Calculated properties

r²SCAN+D3(BJ) run on AsOBr (space group P4/nmm) finished: volume per atom = 17.5 Å3/atom
SCAN run on ZnZr3 intermetallic (space group Pmmn), fixed MgZr3 cell finished: average DOS within approximately ±0.2 eV of the Fermi level = 0.977 states/eV per atom
GGA-PBEsol run on Ti2NbCu3 intermetallic (space group P-6m2) finished: volume per atom = 14.2 Å3/atom
vdW-DF3-opt1 run on RuAuZn2 (space group P4/mmm) finished: volume per atom = 14.2 Å3/atom
M11 run on Ca2SbI (space group R-3m), fixed Pb2SbI cell finished: calculated minimum direct band gap = 6.075 eV
r²SCAN run on Be4SO7 (space group F-43m) finished: electron band mass = 0.36 m_0
r²SCAN run on HfZnCuAl intermetallic (space group F-43m) finished: EPC constant λ = 0.379, electron mean free path λ (300 K) = 8.676 nm
GGA-PBEsol run on barium calcium iron sulfide Ba3CaFe2S9 (space group P3m1) (remark: not the ground state) finished: volumetric mass density = 4.367 g/cm^3, mean nearest-neighbour distance = 2.477 Å, lattice parameter a = 6.670 Å, length of lattice vector c = 8.412 Å, average first-shell bond length around the S site = 2.268 Å